Simulation summary

[DD-r2SCANH] triclinic MoSCl3 [P-1, triclinic], As(S), site fraction 1/8: computed HOMO-LUMO energy gap ΔEHL = 2.035 eV, total magnetic moment per cell = 7 μB, maximum local spin moment = 1.223 μB
[HSE12s] PrC3O6H3 [R3m]: computed HOMO-LUMO energy gap ΔEHL = 6.118 eV, maximum local spin moment = 1.907 μB
[DFT (r2SCAN)] cubic niobium aluminum carbide Nb3Al2C [P4132, cubic], Mn(Nb), site fraction 1/12 (remark: doubtful: the moment doesn't fit the electron count, so bands are partly filled on this k-mesh): computed HOMO-LUMO energy gap ΔEHL = 0.000 eV
[vdW-DF-cx] trigonal TiSnS3Se [P3m1, trigonal], Bi(S) (site 6 of 6), dopant: Bi, 16.7%: computed HOMO-LUMO energy gap ΔEHL = 0.000 eV
[rVV10] hexagonal WMoSSe3 [P-6m2, hexagonal], neutral Se(W) (next to 6 S), 36-atom host supercell: computed HOMO-LUMO energy gap ΔEHL = 0.000 eV
[DFT-PBEsol] rhombohedral ordered Cd0.8Zn0.2O [R3m, rhombohedral], Ga(Zn), site fraction 1/4: computed HOMO-LUMO energy gap ΔEHL = 0.000 eV
[DFT-PBEsol] α-NiMoO4 [C2/m], Se substituting for Mo (site 2 of 2), 1 in 4: computed HOMO-LUMO energy gap ΔEHL = 0.092 eV
[DFT (LDA)] stannite-type Cu2HgSnSe4, Si(Sn), site fraction 1/5: computed HOMO-LUMO energy gap ΔEHL = 0.000 eV
[DFT-PBEsol] rhombohedral indium gallium aluminum phosphide InGaAl2P4 [R3m, rhombohedral], neutral V(P) (next to 1 Al and 3 In), 32-atom host supercell: computed HOMO-LUMO energy gap ΔEHL = 0.000 eV
[r2SCAN+D3(BJ)] monoclinic Cs2Ge3Te5 [C2/m, monoclinic]: computed HOMO-LUMO energy gap ΔEHL = 0.063 eV
[DFT-PBEsol] monoclinic Ag2GeSTe2 [Cm, monoclinic], Hg(Ag), site fraction 1/12: computed HOMO-LUMO energy gap ΔEHL = 0.000 eV
[DSH] rhombohedral Be2BO3F [R-3c, rhombohedral], H(O), site fraction 1/18: computed HOMO-LUMO energy gap ΔEHL = 4.666 eV, total magnetic moment per cell = 1 μB, maximum local spin moment = 0.040 μB
[hybrid DFT (HSE06)] RbTl2InBr4 [P2/m], neutral Tl-on-Br antisite (next to 1 In, 2 Rb and 3 Tl), 32-atom cell: computed HOMO-LUMO energy gap ΔEHL = 0.153 eV
[r2SCAN+D3(BJ)-ATM+SOC] orthorhombic In3GaAs2Sb2 [Pmm2, orthorhombic], Te(Sb), site fraction 1/8: computed HOMO-LUMO energy gap ΔEHL = 0.000 eV
[v2-sregTM] tetragonal copper cadmium germanium selenide, Sr(Cd), site fraction 1/4: computed HOMO-LUMO energy gap ΔEHL = 0.163 eV
[AM05] In7P6Sb [Cm]: computed HOMO-LUMO energy gap ΔEHL = 0.000 eV
[WC] Ga2Al2P3Sb [P3m1], Ge substituting for Al (next to 3 P and 1 Sb), 25% Ge: computed HOMO-LUMO energy gap ΔEHL = 0.000 eV
[DFT (r2SCAN)] triclinic ordered Ta0.25Nb0.75P [P1, triclinic], Ti(Ta), site fraction 1/4: computed HOMO-LUMO energy gap ΔEHL = 0.000 eV
[DFT-PBEsol] rhombohedral yttrium scandium aluminum nitride Y3Sc2Al2N7 [R-3m, rhombohedral], Zr(Y) (site 2 of 2), site fraction 1/9 (remark: doubtful: it relaxed to a cell whose proportions differ from the given one's by over 8%): computed HOMO-LUMO energy gap ΔEHL = 0.000 eV
[SOGGA11] Rb2BaO2 [C2/m], La substituting for Ba, 1 in 7: computed HOMO-LUMO energy gap ΔEHL = 0.000 eV
[DFT-PBEsol] In3Ga2P2Sb3 [C2]: computed HOMO-LUMO energy gap ΔEHL = 0.106 eV
[DFT-PBEsol] monoclinic Ga2AlNP2 [Cm, monoclinic], neutral Ga(i), 36-atom host supercell: computed HOMO-LUMO energy gap ΔEHL = 0.000 eV
[hybrid DFT (HSE06)] triclinic barium gallium tin phosphide Ba2GaSnP [P-1, triclinic], neutral H(i), 30-atom host supercell: computed HOMO-LUMO energy gap ΔEHL = 0.000 eV
[DFT (LDA)] orthorhombic YFe4P10Se2 [Imm2, orthorhombic], close dopant pair: computed HOMO-LUMO energy gap ΔEHL = 0.000 eV
[DD-PBE0] rhombohedral CoGaB2O6 [R-3, rhombohedral], neutral V(O), 40-atom host supercell: computed HOMO-LUMO energy gap ΔEHL = 1.135 eV, total magnetic moment per cell = 14 μB, maximum local spin moment = 3.190 μB
[r2SCAN+D3(BJ)] cubic SrAu4Sn intermetallic [F-43m, cubic], K(Sr), site fraction 1/4: computed HOMO-LUMO energy gap ΔEHL = 0.000 eV
[rVV10] α-tungstic oxide [P4/ncc, tetragonal], Rh(W), dopant: Rh, 12.5% (remark: doubtful: the moment doesn't fit the electron count, so bands are partly filled on this k-mesh): computed HOMO-LUMO energy gap ΔEHL = 0.000 eV
[DFT-PBEsol] monoclinic ordered Ga0.8Al0.2Sb [Cm, monoclinic], neutral V(Sb) (site 1 of 5), 30-atom host supercell: computed HOMO-LUMO energy gap ΔEHL = 0.000 eV
[r2SCAN+D3(BJ)] Mg3CdTe4 [P-4m2], Sb substituting for Te (next to 2 Cd and 2 Mg), 1 in 16: computed HOMO-LUMO energy gap ΔEHL = 0.000 eV
[HISS] NpSeO5, sheet: computed HOMO-LUMO energy gap ΔEHL = 4.712 eV, maximum local spin moment = 0.795 μB
[HSEsol] monoclinic MgV2P2O10 [C2/m, monoclinic], Fe(V), site fraction 1/6: computed HOMO-LUMO energy gap ΔEHL = 1.656 eV, total magnetic moment per cell = 9 μB, maximum local spin moment = 3.112 μB
[PBEsol+D3(BJ)] monoclinic ordered HgS0.6Se0.4 [C2, monoclinic] (remark: doubtful: the k-points may have missed a band edge, or a crossing of bands): computed HOMO-LUMO energy gap ΔEHL = 0.015 eV